DFT results

Q: What does revTPSS give for SbTe5 in P2/m, monoclinic ((001) biaxial strain, ε = +3%)?
A: The DOS within ~0.2 eV of EF is 0.473 states/eV per atom.

Task: estimate the rev-vdW-DF2 result for W6GeSi in Pm-3.
Answer: DOS within ~0.2 eV of EF 0.452 states/eV per atom

Task: estimate the TM result for B11 CuTi (sheared by +1.5% between the [100] and [001] axes).
Answer: DOS within ~0.2 eV of EF 0.615 states/eV per atom, mean Fermi velocity ⟨vF⟩ 3.773 10⁵ m/s, strain energy per atom 1.189 meV/atom and shear stress 1.544 GPa

Task: estimate the DFT-LDA result for Fe2GaZr in Fm-3m, cubic.
Answer: DOS within ~0.2 eV of EF 1.195 states/eV per atom, mean Fermi velocity ⟨vF⟩ 1.702 10⁵ m/s, spin polarisation near the Fermi level -80.36 % and largest single-site spin moment (m_max) 0.565 μB

Q: What does r2SCAN meta-GGA give for phi-AgIn2 (-4.5% (110) biaxial strain, out-of-plane dimension fixed)?
A: The DOS within ~0.2 eV of EF is 0.346 states/eV per atom, the strain energy per atom is 40.94 meV/atom and the mean in-plane stress (negative in compression) is -7.498 GPa.

Q: What does DFT-LDA give for Ni4CdSb in C2/m (remark: doubtful)?
A: The DOS within ~0.2 eV of EF is 0.723 states/eV per atom.

Task: estimate the AM05 result for Al2In2PSb3 in R3m, rhombohedral ((0001) biaxial strain, ε = -1%).
Answer: DOS within ~0.2 eV of EF 0.048 states/eV per atom, strain energy per atom 1.824 meV/atom and mean in-plane stress (negative in compression) -1.079 GPa

Q: What does rVV10 give for PtSe6TiZr in P3m1, trigonal?
A: The DOS within ~0.2 eV of EF is 0.267 states/eV per atom, the G_VRH is 24.04 GPa, the Young's modulus (Voigt–Reuss–Hill average) is 60.27 GPa, the elastic stiffness c11 is 115.9 GPa, the elastic stiffness c12 is 32.32 GPa and the elastic stiffness c13 is 18.71 GPa.

Q: What does HSE06 hybrid DFT give for MnFe2ZnN in P4/mmm (+2% biaxial strain in the (110) plane, other dimensions held)?
A: The DOS within ~0.2 eV of EF is 0.268 states/eV per atom, the spin polarisation near the Fermi level is -48.84 %, the largest single-site spin moment (m_max) is 3.592 μB, the strain energy per atom is 7.870 meV/atom and the mean in-plane stress (negative in compression) is 4.816 GPa.

Q: What does WC give for AlCu in P6/mmm, hexagonal (-2.4% [1-100] uniaxial strain)?
A: The DOS within ~0.2 eV of EF is 0.303 states/eV per atom.

Q: What does SOGGA give for CsNaO2Cl in Cm?
A: The DOS within ~0.2 eV of EF is 1.556 states/eV per atom.

Task: estimate the LDA (VWN) result for Co2DyTi2 in I4/mmm, tetragonal.
Answer: DOS within ~0.2 eV of EF 3.910 states/eV per atom, spin polarisation near the Fermi level -79.40 % and largest single-site spin moment (m_max) 4.769 μB

Q: What does DFT-LDA give for AuBr3 in R-3m?
A: The DOS within ~0.2 eV of EF is 0.472 states/eV per atom and the mean Fermi velocity ⟨vF⟩ is 2.448 10⁵ m/s.

Task: estimate the LDA (VWN) result for CaGa2Pt2Sr in P-3m1, trigonal.
Answer: DOS within ~0.2 eV of EF 0.578 states/eV per atom

Q: What does HSE06 hybrid DFT give for MoTi2Zn in P4/mmm, tetragonal?
A: The DOS within ~0.2 eV of EF is 0.684 states/eV per atom and the mean Fermi velocity ⟨vF⟩ is 4.044 10⁵ m/s.

Q: What does DFT-LDA give for Ga2PSb in C2/m?
A: The DOS within ~0.2 eV of EF is 0.408 states/eV per atom and the mean Fermi velocity ⟨vF⟩ is 9.676 10⁵ m/s.